Calculated properties

| Crystal | Space group | System | Method | Remark | Result |
|---|---|---|---|---|---|
| CaLa$_2$Ni$_2$(100) | Cmmm, No. 65 | 8.3 Å film | r²SCAN+rVV10 | doubtful: the cells may differ in a second way, such as a distortion that only some of them made, so their differences needn't come from the stated change | E$_{vac}$ − E$_F$ 2.4 eV |
| In$_2$Ga$_2$S$_3$Se | R3m, No. 160 | neutral In vacancy (site 2 of 2), 32-atom cell | LDA | doubtful | total magnetic moment per cell 0.000 Bohr magnetons; highest spin moment of any atom 0.000 Bohr magnetons |
| YScN$_2$ | R3m, No. 160 | neutral Sc vacancy (site 2 of 4), 48-atom cell | LDA | - | highest spin moment of any atom 0.157 Bohr magnetons |
| Li$_2$NbF$_6$(11-20) | P-31m, No. 162 | 9.9 Å film | LDA | doubtful | E$_{vac}$ − E$_F$ 4.8 eV |
| BaVAsO$_6$(11-20) | P312, No. 149 | 5.0 Å film | r²SCAN | - | surface energy σ 0.2 J m⁻² |
| SnTe$_2$ | P6$_3$mc, No. 186 | - | r²SCAN-L | - | electronic DOS in a window of about ±0.4 eV centered on the Fermi energy 0.460 states/eV per atom |
| BaAu$_2$GaAl(100) | I-4m2, No. 119 | 6.7 Å film | PBEsol | - | surface energy σ 0.9 J m⁻² |
| tetragonal ZrOS | P4/nmm | - | r²SCAN+D3(BJ)-ATM | - | computed widest gap in the density of states around E$_F$ 1.159 eV; computed energy of the lowest unoccupied state relative to the highest occupied state 1.159 eV |
| Pb$_3$Sn$_2$S$_5$ | C2/m, No. 12 | - | PBE0+SOC | - | computed widest gap in the density of states around E$_F$ 0.545 eV; computed energy of the lowest unoccupied state relative to the highest occupied state 0.545 eV |
| Mo$_2$SSe$_2$Te | Cm, No. 8 | isolated sheet, 2 layers | HISS | - | computed smallest direct gap 1.712 eV |
| HfTaB4 | P6/mmm | - | r²SCAN | - | volume 9 Å³ per atom |
| Ca$_2$Cu$_4$AlGe$_3$ | C222, No. 21 | - | HSE12s | - | electronic DOS in a window of about ±0.4 eV centered on the Fermi energy 0.342 states/eV per atom |
| KLiMgO$_2$(110) | C2/m, No. 12 | 9.5 Å film | r²SCAN+D4 | - | electron affinity 1.3 eV |
| Ag2GeTe3 | Cc | (010) surface, 13.3 Å film | HSE06 | - | computed smallest direct gap 0.874 eV |
| Mg$_4$In$_2$N | I4$_1$/amd, No. 141 | neutral Mg vacancy (11-fold site), 28-atom cell | PBEsol | - | electronic DOS in a window of about ±0.4 eV centered on the Fermi energy 0.267 states/eV per atom |
| Pd9AuSn2 | P4/mmm | neutral Pd vacancy (site 1 of 4), 24-atom cell | r²SCAN | - | mean outward relaxation of the nearest neighbours around the defect -0.026 Å; maximum displacement of a host atom from its unrelaxed position 0.043 Å |
| Ta$_2$Te$_3$ | - | neutral Ta vacancy (11-fold site) in a sheet, 30-atom cell | r²SCAN+SOC | - | electronic DOS in a window of about ±0.4 eV centered on the Fermi energy 0.372 states/eV per atom |
| LaZrNi$_4$Ga$_2$ | P-6m2, No. 187 | Ga-site Pb, 1 in 8 | PET-OMAD-S (machine-learned potential) | - | energy of substitution 1.1 eV |
| ScInAl | P-6m2, No. 187 | neutral In-on-Sc antisite, 36-atom cell | BLYP | - | electronic DOS in a window of about ±0.4 eV centered on the Fermi energy 0.469 states/eV per atom |
| LuYO$_4$ | - | slab cut parallel to the (010) plane, about 7 Å thick (on the ordered crystal's own axes) | r²SCAN | - | electron affinity 1.2 eV |
| Bi$_2$FeAlO$_6$ | R-3, No. 148 | neutral Fe-on-Bi antisite, 40-atom cell | HSE06 | not the ground state | computed widest gap in the density of states around E$_F$ 2.629 eV; computed energy of the lowest unoccupied state relative to the highest occupied state 2.629 eV; total magnetic moment per cell 25 Bohr magnetons; highest spin moment of any atom 4.176 Bohr magnetons |
| ScVO$_3$(10-11) | R-3, No. 148 | 8.5 Å film | LDA | - | electronic DOS in a window of about ±0.2 eV centered on the Fermi energy 0.513 states/eV per atom; spin polarisation near the Fermi level 99.60 %; highest spin moment of any atom 1.814 Bohr magnetons |
| chalcopyrite CdGeAs$_2$ | I-42d, No. 122 | Ge-site Mg, 25% Mg | PBEsol+D3(BJ) | - | computed energy of the lowest unoccupied state relative to the highest occupied state 0.000 eV |
| Ta$_3$MnRu$_2$(110) | P4/mmm, No. 123 | 6.4 Å film | HSE06 | - | computed band gap 0.0 eV |